Computed values

Crystal, Case, Method, Remark, Direction-independent on-site spring constant k of tin [eV/Å²]
cubic diamond (C), "Sn_C, charge-neutral", HSE, "from a small supercell, whose images affect the defect strongly", 55.1